1. CaO₃Sr₂ in No. 164, point defect Ba_Sr, site fraction 1/8: HSE06 hybrid DFT calculated widest gap near the Fermi level 4.621 eV, calculated gap between filled and empty levels 4.621 eV
2. MgO₃V in No. 63, point defect P_O (2-fold site), site fraction 1/18: HSE06 hybrid DFT calculated widest gap near the Fermi level 2.907 eV, calculated gap between filled and empty levels 2.907 eV, net spin moment of the cell 5 μB, largest spin moment on one atom 0.796 μB
3. rock-salt CdS in Fm-3m, Lu substituting for Cd, 12.5% Lu: TASK calculated widest gap near the Fermi level 1.351 eV, calculated gap between filled and empty levels 0.000 eV; vs measured: undoped CdS (P63mc): band gap = 2.4 eV (bulk)
4. AlInTe₃ in No. 9, point defect Zn_Al, site fraction 1/6: HSE06 hybrid DFT calculated widest gap near the Fermi level 1.439 eV, calculated gap between filled and empty levels 0.000 eV